TiSrO3 (#38), wavelength: 589 by HSE06 with independent particles, at 589 nm → HSE06 refractive index at 589 nm (for photon energies below the direct gap) 2.22, birefringence Δn at 589 nm from the HSE06 band structure (for a photon energy below the direct gap) 0.016
orthorhombic TiCaO3 (#62), wavelength: 589 by HSE06 with independent particles, at 589 nm → HSE06 refractive index at 589 nm (for photon energies below the direct gap) 2.22, birefringence Δn at 589 nm from the HSE06 band structure (for a photon energy below the direct gap) 0.004
Ti2Si2O7 (#12), wavelength: 589 by HSE06 with independent particles, at 589 nm → HSE06 refractive index at 589 nm (for photon energies below the direct gap) 1.82, birefringence Δn at 589 nm from the HSE06 band structure (for a photon energy below the direct gap) 0.088
CaN6 (#70), wavelength: 589 by HSE06 with independent particles, at 589 nm → HSE06 refractive index at 589 nm (for photon energies below the direct gap) 1.91, birefringence Δn at 589 nm from the HSE06 band structure (for a photon energy below the direct gap) 0.687
pyroxene-type GaBiO3, wavelength: 589 by HSE06 with independent particles, at 589 nm → HSE06 refractive index at 589 nm (for photon energies below the direct gap) 2.14, birefringence Δn at 589 nm from the HSE06 band structure (for a photon energy below the direct gap) 0.090
In4Ba3O9 (#155), wavelength: 589 by HSE06 with independent particles, at 589 nm → HSE06 refractive index at 589 nm (for photon energies below the direct gap) 2.001, birefringence Δn at 589 nm from the HSE06 band structure (for a photon energy below the direct gap) 0.051
Ti2Ca3O7 (#63), wavelength: 589 by HSE06 with independent particles, at 589 nm → HSE06 refractive index at 589 nm (for photon energies below the direct gap) 2.11, birefringence Δn at 589 nm from the HSE06 band structure (for a photon energy below the direct gap) 0.052
alpha-Ga2O3, wavelength: 589 by HSE06 with independent particles, at 589 nm → HSE06 refractive index at 589 nm (for photon energies below the direct gap) 1.91, birefringence Δn at 589 nm from the HSE06 band structure (for a photon energy below the direct gap) 0.025
Al4ZnAs4Se (#160), wavelength: 589 by HSE06 with independent particles, at 589 nm → HSE06 refractive index at 589 nm (for photon energies below the direct gap) 2.93, birefringence Δn at 589 nm from the HSE06 band structure (for a photon energy below the direct gap) 0.020